Computed values

## cubic Co₂₁Sc₂B₆ in #225
DFT (r2SCAN) results
swelling on filling with H: 4.3 %
mean binding energy of H in the voids: -0.21 eV
H atoms taken up per formula unit: 6
energy above rivals once filled with H: 120 meV per atom
volume that each H atom adds: 2.09 Å³

## cubic Sn₂Co₆B in #225
DFT (r2SCAN) results
swelling on filling with H: 1.7 %
mean binding energy of H in the voids: 0.39 eV
energy above rivals once filled with H: 98 meV per atom
volume that each H atom adds: 1.79 Å³